{"formula": "a-HfO2 slab with 6.7 surface OH per nm²", "case": "reaction O-H* + Hf(NMe2)4 → O-Hf(NMe2)3* + HNMe2 (Hf(NMe2)4 = tetrakis(dimethylamido)hafnium) at a full inhibitor layer of FC6H4NH2 (bound by FC6H4NH2 + OH* → C6H5NF* + H2O; 3.3 per nm²), at a gas pressure of 10 Pa, in a 1.19 nm² simulation cell", "xc": "transition-state theory on r2SCAN+rVV10", "remark": "not checked against measurements; a surface atom is drawn up, over an unknown barrier; from a constrained structure, not a true saddle; one patch of a glass that a learned potential made; the inhibitors move aside, over an unknown barrier; with estimated vibrations", "log10 of the site-normalised net rate (s⁻¹) at 150 °C, parallel reactions not considered": -8.8, "log10 of the site-normalised net rate (s⁻¹) at 250 °C, parallel reactions not considered": -8.2, "log10 of the site-normalised net rate (s⁻¹) at 350 °C, parallel reactions not considered": -7.7}